First-principles data

Compound  System  Functional  Remark  Excess stress per surface in the direction of the 5.25 Å cell edge (positive values tensile) [N/m]  Half the slab's total excess 2D stress perpendicular to the 5.25 Å lattice vector (tensile positive) [N/m]  Excess shear stress per face along the 5.25 Å cell edge (absolute value) [N/m]
a free-standing (011) film of 8 cation layers cut from polar orthorhombic (Pca21) Hf0.5Zr0.5O2  polar axis c, Hf and Zr in alternate planes, with 3 HCl taken up on each face per 37 Å² cell  r2SCAN+rVV10  not checked against measurements; includes the effect of the field from its faces' net charge; it may have no barrier to the lower form; only metastable  -4.00  -3.92  0.53